Task: estimate the r2SCAN+rVV10 result for a Zn_Co center in Al2CoNi2Pt (space group #99) (substituted fraction x = 1/4).
Answer: density of states within about 0.4 eV of the Fermi level 0.620 states/eV per atom, spin polarisation near the Fermi level -15.99 %, net spin moment of the cell 4.271 μB and largest spin moment on one atom 1.608 μB

Q: What does DFT-PBEsol give for a neutral Va_W center (8-fold site) in MoTa3W2 (space group #6) (calculated in a cell of 36 atoms)?
A: The density of states within about 0.4 eV of the Fermi level is 0.803 states/eV per atom.

Task: estimate the DFT-HSE06 result for In substituting for Pd in Ba8Pd3Cu (space group R-3m) (1 in 6).
Answer: density of states within about 0.4 eV of the Fermi level 0.728 states/eV per atom

Task: estimate the DFT-PBEsol result for Sb substituting for Sn in SnGe5Si2 (space group Pmm2) (1 in 4).
Answer: density of states within about 0.4 eV of the Fermi level 0.218 states/eV per atom